compound; symmetry; system; theory; result
NiSi2; Fm-3m; (110) surface, 7.6 Å film; PBEsol; "average nearest-neighbor distance ⟨d_NN⟩ 2.309 angstrom; film thickness t from the outermost nuclear positions 5.696 angstrom; min. internuclear distance 2.269 angstrom"
trigonal zirconium(IV) telluride (ZrTe₂); P3̄m1, No. 164; two-dimensional crystal, 5-layer slab; PBE+D3(BJ); "average nearest-neighbor distance ⟨d_NN⟩ 2.889 angstrom; thickness t measured between outermost atomic centres 29.89 angstrom; average spacing between neighboring layers 6.557 angstrom"
trigonal S₃SeSn₂; P3̄m1, No. 164; two-dimensional crystal, 2-layer slab; PBE+D3(BJ); "average nearest-neighbor distance ⟨d_NN⟩ 2.612 angstrom; thickness t measured between outermost atomic centres 9.166 angstrom; average spacing between neighboring layers 5.891 angstrom"
(112̄0)-oriented trigonal CdHgSe₃Zn surface; P3m1, No. 156; film 8.6 angstroms in thickness; PBE; "average nearest-neighbor distance ⟨d_NN⟩ 2.541 angstrom; film thickness t from the outermost nuclear positions 7.116 angstrom; min. internuclear distance 2.435 angstrom"
(100)-oriented tetragonal InLi₂O₄Sc surface; I4̄m2, No. 119; film 4.2 angstroms in thickness; PBEsol; "average nearest-neighbor distance ⟨d_NN⟩ 2.091 angstrom; film thickness t from the outermost nuclear positions 2.396 angstrom; min. internuclear distance 1.986 angstrom"
(010)-oriented monoclinic HfSi₂Zr surface; P2₁/m, No. 11; film 5.7 angstroms in thickness; PBE; "average nearest-neighbor distance ⟨d_NN⟩ 2.549 angstrom; film thickness t from the outermost nuclear positions 3.996 angstrom; min. internuclear distance 2.422 angstrom"
(001)-oriented orthorhombic ReW₂ surface; Fmmm, No. 69; film 13.2 angstroms in thickness; LDA; "average nearest-neighbor distance ⟨d_NN⟩ 2.646 angstrom; film thickness t from the outermost nuclear positions 10.86 angstrom; min. internuclear distance 2.622 angstrom"
monoclinic MoS₄W; Cm, No. 8; two-dimensional crystal, 1-layer-thick film; PBE+D3(BJ); "average nearest-neighbor distance ⟨d_NN⟩ 2.405 angstrom; thickness t measured between outermost atomic centres 3.143 angstrom; lattice parameter a 3.156 angstrom; cell length b 5.468 angstrom"